Simulation summary

Formula  Case  Functional  Remark  Ti 2p3/2 core-level binding energy (CLBE, Fermi-level reference, aligned to one measured peak) [eV]
bare TiN(100)  surface Ti atom (bonded to 5 N, and to F of the adsorbate; 0.1 Å below the adsorbate-free surface's top heavy atom) beside intact adsorbed CF3, coverage 0.86 per nm²  PBEsol ΔSCF on r2SCAN+rVV10 geometries  its lab check passed, but had no case like this; its calibration, in a metal, may not carry over  454.97